Computed values

ordered BaAs1.25P1.75 in P1, no. 1; TASK (remark: doubtful); directionally averaged hole effective mass (harmonic mean): 1.060 m_e
SrCaMgN6C6O6 in R3; HSE06; directionally averaged hole effective mass (harmonic mean): 2.604 m_e; Voigt–Reuss–Hill shear modulus: 36.58 GPa; isotropic Young's modulus in the Voigt–Reuss–Hill (VRH) scheme: 93.42 GPa; highest Gamma-point phonon wavenumber of the calculated cell: 1612 cm^-1; ΔE_mix vs. R-3 Ca2MgN6C6O6 and R-3 Sr2MgN6C6O6: 2.119 meV atom⁻¹; polycrystalline Poisson's ratio ν (Hill average): 0.277
ordered Al0.5In0.5GaO3 in Cm, no. 8; LDA (remark: doubtful); directionally averaged hole effective mass (harmonic mean): 1.513 m_e
ordered Mg0.4Cd0.2Hg0.2Zn0.2Se in Cm, no. 8; r2SCAN; directionally averaged hole effective mass (harmonic mean): 0.368 m_e; Voigt–Reuss–Hill shear modulus: 17.87 GPa; isotropic Young's modulus in the Voigt–Reuss–Hill (VRH) scheme: 48.14 GPa; polycrystalline Poisson's ratio ν (Hill average): 0.347; polycrystalline longitudinal sound velocity: 3.855 km/s
B2NP in P3m1; SCAN; directionally averaged hole effective mass (harmonic mean): 0.326 m_e
ordered SrTe0.25S0.75 in Pm-3m, no. 221; r2SCAN; directionally averaged hole effective mass (harmonic mean): 0.468 m_e; highest Gamma-point phonon wavenumber of the calculated cell: 192.9 cm^-1; ΔE_mix vs. Fm-3m SrS and Fm-3m SrTe: 87.66 meV atom⁻¹
Pb3Mg2S3Se2 in R3m, no. 160; LDA (remark: doubtful: the gap is so narrow that the bands may be inverted); directionally averaged hole effective mass (harmonic mean): 0.207 m_e
chalcopyrite In0.5Ga0.5Sb; r2SCAN (remark: doubtful: the gap is so narrow that the bands may be inverted); directionally averaged hole effective mass (harmonic mean): 0.036 m_e; vs measured: In0.5Ga0.5Sb (alloy, F-43m): hole mass 0.37 m_e (polycrystal, 1.3e+20 carriers per cm³, 300 K, p-type, infrared reflectivity)
RbInC2O6 in R-3; r2SCAN+D3(BJ) (remark: doubtful); directionally averaged hole effective mass (harmonic mean): 3.634 m_e
SrSnSe2 in R-3m, no. 166; GLLB-SC; directionally averaged hole effective mass (harmonic mean): 0.405 m_e
Sn3GeRuP4 in P1, no. 1; LAK; directionally averaged hole effective mass (harmonic mean): 1.305 m_e
VSbO5 in P4/nmm, no. 129; vdW-DF2; directionally averaged hole effective mass (harmonic mean): 1.746 m_e
SrGeF6 in Fm-3m, no. 225; r2SCAN+SOC (remark: doubtful); directionally averaged hole effective mass (harmonic mean): 6.706 m_e
ordered Hf0.5Ti0.5SiS4 in I-4m2, no. 119; TASK; directionally averaged hole effective mass (harmonic mean): 0.967 m_e
Cu3PO4 in P-3m1, no. 164; rVV10 (remark: doubtful); directionally averaged hole effective mass (harmonic mean): 2.621 m_e
Rb3AuCl2 in Immm, no. 71; SG4; directionally averaged hole effective mass (harmonic mean): 1.506 m_e
Cd3PbSe4 in R3m, no. 160; r2SCAN; directionally averaged hole effective mass (harmonic mean): 0.799 m_e
KGeO2H in Cmcm; PBEsol (remark: doubtful); directionally averaged hole effective mass (harmonic mean): 2.035 m_e
CsIn4Br5 in I4/m; rev-vdW-DF2; directionally averaged hole effective mass (harmonic mean): 0.708 m_e
LiBiTi2O6 in P4mm; PBEsol; directionally averaged hole effective mass (harmonic mean): 0.531 m_e
AcLuS3 in Cmcm, no. 63; PBEsol; directionally averaged hole effective mass (harmonic mean): 0.478 m_e; Voigt–Reuss–Hill shear modulus: 39.44 GPa; isotropic Young's modulus in the Voigt–Reuss–Hill (VRH) scheme: 101.1 GPa; polycrystalline Poisson's ratio ν (Hill average): 0.281; polycrystalline longitudinal sound velocity: 4.324 km/s
ScCu3In2O6 in P-3m1, no. 164; LDA (remark: doubtful); directionally averaged hole effective mass (harmonic mean): 7.114 m_e
RbKAuP in Ama2, no. 40; r2SCAN; directionally averaged hole effective mass (harmonic mean): 1.726 m_e
KInCl2 in R-3m, no. 166; PBEsol+D3(BJ) (remark: doubtful: it relaxed to a cell whose proportions differ from the given one's by over 8%); directionally averaged hole effective mass (harmonic mean): 1.645 m_e; elastic modulus C11: 13.36 GPa; elastic modulus C12: 12.38 GPa; elastic modulus C13: 19.41 GPa; elastic modulus C33: 77.16 GPa
RbCa2O6At in R-3, no. 148; r2SCAN (remark: doubtful); directionally averaged hole effective mass (harmonic mean): 4.595 m_e
AsS5F in P1, no. 1; LDA; directionally averaged hole effective mass (harmonic mean): 0.611 m_e
KRbLaYS4 in P2/m; PBEsol; directionally averaged hole effective mass (harmonic mean): 0.647 m_e; Voigt–Reuss–Hill shear modulus: 25.45 GPa; isotropic Young's modulus in the Voigt–Reuss–Hill (VRH) scheme: 63.85 GPa; highest Gamma-point phonon wavenumber of the calculated cell: 266.2 cm^-1; polycrystalline Poisson's ratio ν (Hill average): 0.255; polycrystalline longitudinal sound velocity: 4.617 km/s
Rb2Li2SnO4 in C2/m, no. 12; optB88-vdW; directionally averaged hole effective mass (harmonic mean): 2.189 m_e
RbAgSb2S4 in C2, no. 5; r2SCAN; directionally averaged hole effective mass (harmonic mean): 0.601 m_e
TlPbI3 in I4/mcm, no. 140; LDA; directionally averaged hole effective mass (harmonic mean): 0.225 m_e
ordered Sc0.25In0.375Ga0.375N in P3m1, no. 156; mBJ; directionally averaged hole effective mass (harmonic mean): 0.676 m_e
NaSr2AgCl6 in R3, no. 146; vdW-DF2 (remark: doubtful); directionally averaged hole effective mass (harmonic mean): 4.868 m_e